crystal & space group & functional & remark & net spin moment [μB/atom] \\
\hline
Li$_5$BiO & No. 14 & r²SCAN & - & 0.0 \\
HgSnBi2 & R-3m & r²SCAN+rVV10 & - & 0.0 \\
molybdenum pentafluoride & No. 12 & r²SCAN+U+rVV10 & - & 0.0 \\
NbCrPt5 & I4/mmm & r²SCAN & the magnetic order is undecided & 0.2 \\
Fe$_6$GaGe & No. 225 & r²SCAN & - & 1.9 \\
Ba3Mo2As4 & C2/c & r²SCAN & - & 0.0 \\
SrRh$_5$As$_2$ & No. 71 & r²SCAN & - & 0.0 \\
Zr6SnSi2 & Pnma & r²SCAN & the magnetic order is undecided & 0.2 \\
CuZnV$_2$O$_6$ & No. 15 & r²SCAN+U & the magnetic order is undecided & 0.1 \\
Y2PtSe4 & C2/m & r²SCAN+rVV10 & - & 0.0 \\
Rb$_2$NiO$_3$ & No. 63 & r²SCAN & - & 0.0 \\
Li5Fe4SiO4(PO4)3 & P1 & r²SCAN+U & - & 0.0 \\
Co3Ni & P63/mmc & r²SCAN & - & 1.5 \\
Cu2WO6 & P-1 & r²SCAN & - & 0.0 \\
In$_2$MoO$_5$ & No. 82 & r²SCAN+U & - & 0.2 \\
Zn$_3$In$_2$N$_4$ & No. 137 & r²SCAN & - & 0.0 \\